DFT results

Task: estimate the DFT (r2SCAN) result for OsReV₆ [No. 123].
Answer: Im ε_inter at ħω = 3 eV 25 and Im ε_inter at ħω = 5 eV 14

Q: What does DFT (r2SCAN) give for AlLuRh [No. 62]?
A: The Im ε_inter at ħω = 3 eV is 14 and the Im ε_inter at ħω = 5 eV is 7.0.

Q: What does DFT (r2SCAN) give for TaZn3 [Pm-3m]?
A: The Im ε_inter at ħω = 3 eV is 14 and the Im ε_inter at ħω = 5 eV is 11.

Task: estimate the DFT (r2SCAN) result for AsIr₂SiSr [No. 107].
Answer: Im ε_inter at ħω = 0.5 eV 13, Im ε_inter at ħω = 0.75 eV 31, Im ε_inter at ħω = 1 eV 23, Im ε_inter at ħω = 1.25 eV 16, Im ε_inter at ħω = 1.5 eV 15 and Im ε_inter at ħω = 2 eV 16

Q: What does DFT (r2SCAN) give for LaZn2 [P63/mmc]?
A: The Im ε_inter at ħω = 0.5 eV is 57, the Im ε_inter at ħω = 0.75 eV is 64, the Im ε_inter at ħω = 1 eV is 51, the Im ε_inter at ħω = 1.25 eV is 48, the Im ε_inter at ħω = 1.5 eV is 39 and the Im ε_inter at ħω = 2 eV is 31.

Task: estimate the DFT (r2SCAN) result for CoGa₈Zr₂ [No. 123].
Answer: Im ε_inter at ħω = 3 eV 21 and Im ε_inter at ħω = 5 eV 12

Q: What does DFT (r2SCAN) give for Ge₄Hf₂Zn [No. 63]?
A: The Im ε_inter at ħω = 0.5 eV is 72, the Im ε_inter at ħω = 0.75 eV is 45, the Im ε_inter at ħω = 1 eV is 34, the Im ε_inter at ħω = 1.25 eV is 30, the Im ε_inter at ħω = 1.5 eV is 29 and the Im ε_inter at ħω = 2 eV is 28.

Task: estimate the DFT (r2SCAN) result for EuCuGa3 [I4mm].
Answer: Im ε_inter at ħω = 3 eV 13 and Im ε_inter at ħω = 5 eV 6.7

Q: What does DFT (r2SCAN) give for RhAuAl2 [P4/mmm]?
A: The Im ε_inter at ħω = 3 eV is 11 and the Im ε_inter at ħω = 5 eV is 6.8.

Task: estimate the DFT (r2SCAN) result for S₄SbY₆ [No. 63].
Answer: Im ε_inter at ħω = 3 eV 5.0 and Im ε_inter at ħω = 5 eV 5.4

Task: estimate the DFT (r2SCAN) result for Nb2AlC MAX phase [P63/mmc].
Answer: Im ε_inter at ħω = 3 eV 22 and Im ε_inter at ħω = 5 eV 14

Task: estimate the DFT (r2SCAN) result for Fe3Zn4 [I4/mmm].
Answer: Im ε_inter at ħω = 3 eV 15 and Im ε_inter at ħω = 5 eV 7.3

Q: What does DFT (r2SCAN) give for Hf2TiN2 [Pnma]?
A: The Im ε_inter at ħω = 3 eV is 11 and the Im ε_inter at ħω = 5 eV is 5.9.

Q: What does DFT (r2SCAN) give for LaMg2Au2Zn2 [R-3m]?
A: The Im ε_inter at ħω = 3 eV is 8.6 and the Im ε_inter at ħω = 5 eV is 6.5.

Q: What does DFT (r2SCAN) give for Al₂CaGaPt [No. 107]?
A: The Im ε_inter at ħω = 0.5 eV is 22, the Im ε_inter at ħω = 0.75 eV is 25, the Im ε_inter at ħω = 1 eV is 25, the Im ε_inter at ħω = 1.25 eV is 29, the Im ε_inter at ħω = 1.5 eV is 24 and the Im ε_inter at ħω = 2 eV is 20.

Q: What does DFT (r2SCAN) give for AgGa3 [Pmm2]?
A: The Im ε_inter at ħω = 0.5 eV is 92, the Im ε_inter at ħω = 0.75 eV is 83, the Im ε_inter at ħω = 1 eV is 67, the Im ε_inter at ħω = 1.25 eV is 41, the Im ε_inter at ħω = 1.5 eV is 36 and the Im ε_inter at ħω = 2 eV is 37.